DFT results

crystal & symmetry & system & functional & remark & result \\
\hline
VZr4HfN6 & P3m1 & - & DFT-PBEsol & not the ground state; doubtful & N(E) within ~0.4 eV of EF 0.449 states/eV per atom; Voigt–Reuss–Hill shear modulus 160.3 GPa; VRH Young's modulus 403.0 GPa; C11 471.1 GPa; C12 160.2 GPa; C13 195.3 GPa \\
Sn3NbS2Se6 & P3m1 & at the lattice parameters of NbMo3S2Se6 & r2SCAN+D3(BJ)+SOC & - & N(E) within ~0.4 eV of EF 0.492 states/eV per atom \\
ScCo2NiC & P4/mmm & - & MS-PBEl & - & N(E) within ~0.4 eV of EF 0.647 states/eV per atom \\
phi-In2Ag & I4/mcm & - & DFT-PBEsol & - & N(E) within ~0.4 eV of EF 0.389 states/eV per atom \\
InAgTi5Zr & Pmm2 & - & DFT-r2SCAN & - & N(E) within ~0.4 eV of EF 1.104 states/eV per atom; ω_max(Γ) of the simulation cell 303.6 cm^-1; mixing energy relative to Zr6AgIn and Ti6AgIn in the Pm-3 structure 23.61 meV per atom \\
WMo2Hf3N6 & R32 & - & DFT-PBEsol & - & N(E) within ~0.4 eV of EF 0.424 states/eV per atom; ω_max(Γ) of the simulation cell 632.3 cm^-1 \\
TaSi5C6 & P3m1 & - & MS-B86bl & - & N(E) within ~0.4 eV of EF 0.169 states/eV per atom \\
Hg4Cu4As3P & I4mm & - & HISS & - & N(E) within ~0.4 eV of EF 0.247 states/eV per atom \\
CdZnFe2Ti8 & I4/mmm & +1.5% strain along the [001] axis, no transverse cell relaxation & vdW-DF-cx & - & N(E) within ~0.4 eV of EF 0.850 states/eV per atom \\
Ni2IrCo5Si4 & I-42m & - & DFT-r2SCAN & - & N(E) within ~0.4 eV of EF 0.911 states/eV per atom; ω_max(Γ) of the simulation cell 453.2 cm^-1; mixing energy relative to Ir3NiSi2 and Co3NiSi2 in the P-4m2 structure 6.008 meV per atom \\
HgCdPd2Y2Ge4 & C222 & - & AM05 & - & N(E) within ~0.4 eV of EF 0.266 states/eV per atom \\
Heusler GaRu2Nb & Fm-3m & - & optPBE-vdW & - & N(E) within ~0.4 eV of EF 0.149 states/eV per atom \\
MoNb3S8 & R3m & -3% (0001) biaxial strain & SOGGA11 & - & N(E) within ~0.4 eV of EF 0.604 states/eV per atom \\
VTa3C4 & Pm-3m & - & BEEF-vdW & - & N(E) within ~0.4 eV of EF 0.465 states/eV per atom; Voigt–Reuss–Hill shear modulus 205.7 GPa; VRH Young's modulus 506.6 GPa; ω_max(Γ) of the simulation cell 640.9 cm^-1; mixing energy relative to TaC and VC in the Fm-3m structure 23.84 meV per atom; polycrystalline Poisson's ratio ν (Hill average) 0.231 \\
LaPo & Fm-3m & - & DFT-r2SCAN & - & N(E) within ~0.4 eV of EF 0.739 states/eV per atom; ω_max(Γ) of the simulation cell 127.2 cm^-1 \\
CaNi4O8 & R-3m & - & v2-sregTM & - & N(E) within ~0.4 eV of EF 0.426 states/eV per atom; spin polarization near the Fermi level 26.18 %; largest on-site spin moment 1.538 μ_B \\